First-principles data

An In atom (bonded to 6 O at 2.14 to 2.29 Å) in amorphous In-Zn-O with In:Zn = 5:1 (defect-free quenched configuration #7) was studied in HSE06 on r2SCAN geometries (remark: such values missed their lab check, which had only other elements; a learned potential made the glass), where its C_Q(¹¹⁵In) equals 161 MHz.